Simulation summary

| formula | system | theory | remark | result |
|---|---|---|---|---|
| gaseous Ru(SiClF2)Cl3 | - | ωB97M-V//ωB97X-D3(BJ) | - | energy of the triplet relative to the singlet 2.9 kJ/mol |
| bare Mo(110) | band of the O-H stretch of OH bonded to three Mo (one mode per cell) at the reacting site before the step OH* → O* + H* (earlier: OH is adsorbed alone), 1.1 nm² cell | GGA-PBEsol | - | mean length of the stretching bonds 0.975 Å |
| bare Al(111) | reaction TiCl4 → TiCl3* + Cl* (dissociative adsorption), 1.10 nm² cell | r2SCAN+rVV10 | not checked against measurements | reaction energy (from the separated reactants to the product) -0.96 eV |
| parallel bilayer of CdI2-type ZnBr2 on GaSe in AbbA CaB stacking | stacking sequence read from the bottom up, capital letters denote anions, lattice-matched by strain | HSE06 on r2SCAN+rVV10 geometries | not checked against measurements | valence band maximum relative to the vacuum above (at 0.21 of the way from Γ to K) -6.220 eV; share of the valence band maximum on layer 1 from the bottom 96 %; share of the valence band maximum on layer 2 from the bottom 4 %; conduction band minimum relative to the vacuum above (at Γ) -3.296 eV; share of the conduction band minimum on layer 1 from the bottom 83 %; share of the conduction band minimum on layer 2 from the bottom 17 % |
| bare tetragonal SrTiO3(001), SrO-ended | ordered monolayer of the phosphonic acid C8H19O3P (R-PO(OH)2 → RPO3H* + H*, R = octyl, H* on a surface anion), areal density 4.95 nm⁻², 3-molecule supercell | rev-vdW-DF2 | not checked against measurements | reaction energy per molecule (from the uncoated surface and the gas, negative if favourable) -3.26 eV; reaction energy per area (from the uncoated surface and the gas, negative if favourable) -16.1 eV/nm² |
| O vacancy with 2 N in place of 2 O beside it near the interface of Al2O3 on cation-terminated In0.5Ga0.5As(001) | 0.1 Å into In₀.₅Ga₀.₅As from interface 1 (cation-terminated top (001) face of In₀.₅Ga₀.₅As, in contact with Al₂O₃) | HSE06 | one site in one model | net spin moment (charge state 0) 0.00 μB |
| hexagonal lanthanum sesquioxide | Hf_La-V_O pair, most favourable atomic arrangement for each defect charge | r²SCAN | not checked against measurements | transition level above valence band (+3/+2) 3.23 eV; pressure coefficient of the transition level's height above the valence band (+3/+2) -29 meV/GPa; pressure coefficient of the transition level's depth below the conduction band (+3/+2) 31 meV/GPa |
| SiCl₃F on Si-terminated HfSi(210) (b < c < a setting) | - | optB88-vdW//rev-vdW-DF2 | the same calculation in rev-vdW-DF2 missed its lab check | adsorption energy (negative if bound) -0.69 eV; formation energy (against HF(g), SiH4(g), HCl(g) and H2(g)) -4.46 eV |
| a-InZnO (In:Zn = 2:1) | O atom (bonded to 2 In and 1 Zn; 2.83 Å from the defect) at an O vacancy (charge 0; the missing O was bonded to 3 In and 1 Zn; nearest metals In at 1.2 Å, In at 2.2 Å, In at 2.4 Å, Zn at 2.6 Å and In at 3.6 Å) | HSE06 on r2SCAN geometries | such values missed their lab check; a learned potential made the glass; it may ionize in a larger cell | quadrupole coupling C_Q of ¹⁷O 4.31 MHz |
| β-trisilicon tetranitride | B_Si-Si_N pair, N site surrounded by 3 Si atoms averaging 1.73 Å away, m_tot(q = 0) = 0 μB, m_tot(q = -1) = 1 μB | HSE06 | the same atoms are lower as another defect; one charge is never the lowest (negative U) | transition level above valence band (0/-1) 4.26 eV; transition level below conduction band (0/-1) 1.51 eV |
| a-InGaZnO (In:Ga:Zn = 1:1:4) | O atom (bonded to 1 In, 1 Ga and 2 Zn; 2.82 Å from the defect) at an O vacancy holding one H (charge -1; as H on metal; the missing O was bonded to 1 Ga and 2 Zn; nearest metals Ga at 1.6 Å, Zn at 1.7 Å, Zn at 2.3 Å, Zn at 3.1 Å and Zn at 3.2 Å) | r²SCAN | not checked against measurements; a learned potential made the glass; metals trap two of the electrons, and in HSE06 such forms are almost never as stable as charge +1; without the cell's charged background, about 0.2 eV higher per unit of positive charge; with the core hole its sign may differ | initial-state O 1s binding-energy shift (relative to its element's mean in the defect-free film) 0.21 eV; initial-state O 1s binding-energy shift (relative to the same atom without the defect) -0.19 eV |
| O vacancy occupied by a single H atom in amorphous In-Sn-Zn-O (In:Sn:Zn = 1:1:1) | H attached to In (1.97 Å) and a second In (2.02 Å), 2.63 Å from the closest O, charge state q = -1 | r²SCAN | a learned potential made the glass; this method's wavenumbers just missed their lab check | highest harmonic wavenumber of H 1124 cm-1; Bader charge of H -0.49 e |